Calculated properties

According to DFT (PBE), zinc-blende GaAs has a hardness (Vickers, empirical estimate) of 6.149 GPa, a speed of sound (longitudinal, polycrystalline) of 4.769 km/s, a polycrystalline shear wave velocity of 2.835 km/s and a Debye temperature Θ_D from the average sound velocity of 325.3 K. When it is measured, the microindentation hardness is 7.5 GPa, the longitudinal speed of sound is 5.24 km/s, the transverse speed of sound is 3.35 km/s (300 K) and the Debye temperature is 346 K (zincblende, from elastic constants).